{"formula": "Nb2Au", "sg": "I4/mcm, no. 140", "xc": "SevenNet-l3i5 (machine-learned potential)", "remark": "without LO-TO splitting", "highest zone-center phonon frequency [cm-1]": 227}
{"formula": "Ti3SnN", "sg": "Cmcm, no. 63", "xc": "PBEsol", "remark": "without LO-TO splitting", "highest zone-center phonon frequency [cm-1]": 622}